clean Si(001)-2×1 with +3.0% in-plane biaxial strain, reaction SiHCl3(g) → SiHCl2* + Cl* (dissociative adsorption; the two halves go to the two atoms of one dimer) at whichever two nearby dimer atoms give the lowest path (bare Si and bare Si), cell cross-section 2.51 nm² parallel to the surface by r2SCAN+rVV10 → zero-point vibrational contribution to the activation energy out of the adsorbed precursor state -0.01 eV, zero-point energy correction to the transition-state energy relative to the separated reactants 0.00 eV, change in the pre-reaction adsorption energy on including ZPE 0.01 eV, zero-point energy correction to the reaction energy from the separated reactants to the product 0.03 eV
F-covered amorphous SiO₂ (4.1 F atoms/nm²), ligand transfer F* + HCl → Cl* + HF, which hands Cl to a top Si atom (originally bonded to 3 O and 1 F), simulation cell with a 1.45 nm² cross-section parallel to the surface by r2SCAN+rVV10 (remark: one patch of a glass that a learned potential made) → ZPE correction to Ea (from the adsorbed state) -0.05 eV, zero-point energy correction to the transition-state energy, relative to the separated reactants -0.01 eV, ZPE contribution to the adsorption energy of the unreacted adsorbed state 0.04 eV, zero-point contribution to the reaction energy with reactants and products both at infinite separation 0.03 eV
Si0.5Ge0.5(100), with OH on each dimer's Si and H on its Ge, on alternate sides of the row, reaction O-H* + HfCl4 → O-HfCl3* + HCl (first ligand exchange), cell cross-section 1.22 nm² parallel to the surface by r2SCAN+rVV10 (remark: one random arrangement of the alloy) → zero-point vibrational contribution to the activation energy out of the adsorbed precursor state -0.14 eV, zero-point energy correction to the transition-state energy relative to the separated reactants -0.11 eV, change in the pre-reaction adsorption energy on including ZPE 0.03 eV, ΔE_ZPE of the overall reaction, from separated reactants to separated products -0.11 eV